Computed values

We ran r2SCAN on an O atom (bonded to 2 In, 1 Ga and 1 Zn; 2.69 Å from the defect) at an O vacancy (charge 0; the missing O was bonded to 2 In and 2 Zn; nearest metals In at 2.1 Å, In at 2.1 Å, Zn at 2.5 Å, Zn at 2.6 Å and Ga at 3.7 Å) in InGaZnO4 in a low-density amorphous state at 5.24 g/cm³ (remark: such values missed their lab check; a learned potential made the glass; includes a lasting rearrangement of the glass) and found that its ¹⁷O C_Q is 3.00 MHz and its η (EFG) is 0.56.